First-principles data

Task: estimate the r²SCAN molecular dynamics result for one impact of a neutral 5 eV F atom on adsorbate-free TiN(100) (incident along the normal, aimed at a point 0.1 Å from the highest Ti atom, on a line that passes 0.10 Å from Ti 0.2 Å below the top and 0.10 Å from N 2.2 Å below the top, slab at 0 K, depths below the host's highest atom, negative above it) (remark: the total energy wasn't well conserved; one trajectory, not a mean).
Answer: kinetic energy of the slab (at 77.3 fs) 2.47 eV and kinetic energy of the slab (at 119.4 fs) 2.06 eV

Task: estimate the r²SCAN molecular dynamics result for one impact of a neutral 35 eV Ar atom on clean Si(100)-p(2×2) asymmetric-dimer surface after addition of 13.5 F/nm² (incident along the normal, on a line that passes 0.72 Å from F 1.0 Å above the top and 1.81 Å from Si 0.2 Å below the top, slab at 0 K, depths below the host's highest atom, negative above it) (remark: one trajectory, not a mean).
Answer: kinetic energy of the slab (at 299.3 fs) 8.88 eV and kinetic energy of the slab (at 466.9 fs) 8.73 eV

Task: estimate the r²SCAN molecular dynamics result for one impact of a neutral 25 eV Ar atom on fluorinated monoclinic HfO2(-111), with 18.3 F per nm², after adding 3.1 HF per nm² (incident along the normal, on a line that passes 1.60 Å from F 2.5 Å below the top and 0.76 Å from F 3.6 Å below the top, slab at 0 K, depths below the host's highest atom, negative above it) (remark: the total energy wasn't well conserved; one trajectory, not a mean).
Answer: kinetic energy of the slab (at 1.2 fs) 0.00 eV, kinetic energy of the slab (at 7.1 fs) 0.00 eV, kinetic energy of the slab (at 13 fs) 0.00 eV, kinetic energy of the slab (at 18.9 fs) 0.01 eV, kinetic energy of the slab (at 24.9 fs) 0.04 eV and kinetic energy of the slab (at 30.8 fs) 0.07 eV

Q: What does r²SCAN molecular dynamics give for one impact of a neutral 25 eV Kr atom on bare Ru(0001) surface (incident along the normal, on a line that passes 0.77 Å from Ru at the top and 1.30 Å from Ru 2.0 Å below the top, slab at 0 K, depths below the host's highest atom, negative above it) (remark: one trajectory, not a mean)?
A: The kinetic energy of the slab (at 1.3 fs) is 0.00 eV, the kinetic energy of the slab (at 9.8 fs) is 0.00 eV, the kinetic energy of the slab (at 18.4 fs) is 0.00 eV, the kinetic energy of the slab (at 27 fs) is 0.01 eV, the kinetic energy of the slab (at 36.1 fs) is 0.52 eV and the kinetic energy of the slab (at 40.6 fs) is 3.05 eV.

Task: estimate the r²SCAN molecular dynamics result for one impact of a neutral 5 eV O atom on reconstructed F-terminated a-SiO2 surface (incident along the normal, aimed at a point 0.1 Å from the highest Si atom, on a line that passes 0.89 Å from F 0.8 Å above the top and 0.10 Å from Si 0.4 Å below the top, slab at 0 K, depths below the host's highest atom, negative above it) (remark: the total energy wasn't well conserved; one trajectory, not a mean; a learned potential made the glass).
Answer: kinetic energy of the slab (at 1.2 fs) 0.00 eV, kinetic energy of the slab (at 9.3 fs) 0.00 eV, kinetic energy of the slab (at 17.7 fs) 0.08 eV, kinetic energy of the slab (at 21.9 fs) 0.52 eV, kinetic energy of the slab (at 30.7 fs) 1.48 eV and kinetic energy of the slab (at 45 fs) 1.77 eV

Q: What does r²SCAN molecular dynamics give for one impact of a neutral 25 eV Ar atom on bare α-Al2O3(0001) (incident along the normal, on a line that passes 0.74 Å from O 0.1 Å below the top and 1.36 Å from Al at the top, slab at 0 K, depths below the host's highest atom, negative above it) (remark: the total energy wasn't well conserved; one trajectory, not a mean)?
A: The kinetic energy of the slab (at 1.2 fs) is 0.00 eV, the kinetic energy of the slab (at 7.1 fs) is 0.00 eV, the kinetic energy of the slab (at 13 fs) is 0.00 eV, the kinetic energy of the slab (at 18.9 fs) is 0.17 eV, the kinetic energy of the slab (at 26.5 fs) is 4.00 eV and the kinetic energy of the slab (at 43.7 fs) is 8.99 eV.